Formula; Theory; W-H distance (new bond in the first product) [Å]; W-H Mayer bond order (new bond in the first product); Hirshfeld charge on the W in the first product [e]; B-F distance (new bond in the second product) [Å]; B-F Mayer bond order (new bond in the second product); Hirshfeld charge on the B in the second product [e]
vapor-phase ligand metathesis of WH₃F₃ with BH₃ giving WH₄F₂ and BH₂F; ωB97X-D3(BJ); 1.68; 0.91; 0.62; 1.32; 1.21; 0.26